Computed values

[r2SCAN with HSE06 band edges] BaHfN2 (space group P4/nmm), Hf on Ba's site, in the growth that favours it most (remark: further charges may be stable): formation energy for E_F in the middle of the band gap = 1.07 eV